Task: estimate the an independent-particle absorption spectrum (r2SCAN, shifted to HSE06's gap) result for Hg3Sb2OF6 (No. 5).
Answer: birefringence at 589 nm 0.715, n(589 nm) 2.06 and calculated absorption onset offset E_onset − Eg 0.04 eV

Q: What does DFT-r2SCAN give for Lu3InO6 (R-3)?
A: The calculated bandgap energy is 3.79 eV.

Q: What does a learned potential, Reuss's bound at 300 K, on a structure that the potential relaxed and DFT didn't give for PdLaGe (No. 62)?
A: The Reuss bulk modulus at room temperature from a machine-learning interatomic potential is 83.5 GPa.

Task: estimate the DFT-r2SCAN result for BeScF5 (I-4).
Answer: net magnetic moment μ 0.00 μ_B/atom

Q: What does DFT-r2SCAN give for BS2 (No. 14)?
A: The net magnetic moment μ is 0.00 μ_B/atom.

Q: What does DFT-HSE06 give for WMgO4 (No. 13)?
A: The calculated Eg^dir is 4.72 eV.
In the lab, it shows a band gap of 4.06 eV (wolframite, direct, optical absorption).

Task: estimate the r2SCAN+rVV10 result for MgY2CBr4 (No. 164).
Answer: mean atomic volume 24.6 A^3/atom

Q: What does r2SCAN+rVV10 give for RhZr3Te3 (P63/m) (remark: the magnetic order is undecided)?
A: The maximum atomic magnetic moment μ_max is 0.20 μB, the magnetization is 0.07 T, the magnitude of the spin polarisation P at the Fermi energy is 5 % and the ferromagnetic stabilization energy relative to the lowest competing magnetic order is 3 meV per magnetic atom.